DFT results

Formula, System, Functional, Remark, "ΔE_onset (O K-edge XAS, relative to the same atom without the defect) [eV]", Centre-of-gravity shift of the O K-edge absorption spectrum with respect to the same atom in the defect-free cell [eV]
amorphous InGaZnO4 cooled from the melt at 3 K/ps, "O atom (of a hydroxyl; neighbours Ga at 1.90 Å (which has 4 O), Ga at 2.03 Å (5 O); H at 0.978 Å; 0.98 Å from the defect) at interstitial H (charge +1; as a hydroxyl; nearest metals Ga at 2.3 Å, Ga at 2.4 Å, In at 2.6 Å, Ga at 3.0 Å and Ga at 3.0 Å)", LAK with a full core hole on r2SCAN geometries, such values missed their lab check; a learned potential made the glass, 1.68, 1.01